r2SCAN gives Cs2S6Sc2Zr [C2/m] a r2SCAN gap without SOC of 1.88 eV. r2SCAN predicts that RuSbTa [F-43m] has a r2SCAN gap without SOC of 0.86 eV. r2SCAN predicts that Bi2I2SeTe [Pm] has a r2SCAN gap without SOC of 1.55 eV. r2SCAN predicts that CsO8RbTc2 [R-3m] has a r2SCAN gap without SOC of 4.03 eV. r2SCAN predicts that Cs3F9In2 [P-3m1] has a r2SCAN gap without SOC of 4.86 eV. r2SCAN gives C8H16HgN6S2 [C2/c] a r2SCAN gap without SOC of 3.90 eV. r2SCAN gives C10H14N2O8P2Zn2 [P21/c] a r2SCAN gap without SOC of 3.03 eV. r2SCAN predicts that C22H20F12HgN4P2 [P-1] has a r2SCAN gap without SOC of 3.98 eV. r2SCAN predicts that GaNaO2 [R-3m] has a r2SCAN gap without SOC of 4.04 eV. r2SCAN gives PbSe4SnSr2 [P2/m] a r2SCAN gap without SOC of 1.53 eV. In the lab, O3W (monoclinic, P21/c) shows a band gap of 2.8 eV. r2SCAN gives O3W [P4/nmm] a r2SCAN gap without SOC of 0.94 eV. r2SCAN gives C6H4Ag2N8 [Pna21] a r2SCAN gap without SOC of 1.92 eV. r2SCAN predicts that CaGe2O7Ti [C2] has a r2SCAN gap without SOC of 3.61 eV. r2SCAN gives CdO4Rb2Sn [I-4] a r2SCAN gap without SOC of 2.23 eV. r2SCAN predicts that C20H20N2O8Zn [P-1] has a r2SCAN gap without SOC of 1.80 eV. r2SCAN gives GeLi2Se4Si [Pmn21] a r2SCAN gap without SOC of 1.59 eV.